According to WC, InAl3Ga2PAs5 (Cm) has an InAl₅PAs₅–InGa₅PAs₅ mixing energy (Cm endmembers as reference) of 2.649 meV/atom.